{"compound": "NbOI₃ (niobium oxide triiodide)", "space_group": "C2", "method": "r2SCAN+rVV10, at 0 K, by one route", "spontaneous polarisation [μC/cm²]": 16.4}
{"compound": "LiBiSe₂", "space_group": "Fdd2", "method": "r2SCAN+D4, at 0 K, by one route", "spontaneous polarisation [μC/cm²]": 22.9}
{"compound": "NaLaGeSe₄", "space_group": "P2₁", "method": "r2SCAN, at 0 K, by one route", "spontaneous polarisation [μC/cm²]": 0.3}
{"compound": "NaLi₂NbSe₄", "space_group": "C2", "method": "r2SCAN+rVV10, at 0 K, by one route", "spontaneous polarisation [μC/cm²]": 28.4}
{"compound": "Nb₂Te₆I", "space_group": "P2₁/c", "method": "r2SCAN+rVV10, at 0 K, by one route", "spontaneous polarisation [μC/cm²]": 0.0}
{"compound": "ordered CaSn₀.₅Ge₁.₅Te₃", "space_group": "Pm", "method": "rev-vdW-DF2, at 0 K, by one route", "spontaneous polarisation [μC/cm²]": 33.3}
{"compound": "Bi₇Ni₂Fe₃O₁₈", "space_group": "P3", "method": "r2SCAN+U, at 0 K, by one route", "spontaneous polarisation [μC/cm²]": 96.0}
{"compound": "AgCd₂IO₆", "space_group": "R3", "method": "r2SCAN, at 0 K, by one route", "spontaneous polarisation [μC/cm²]": 46.9}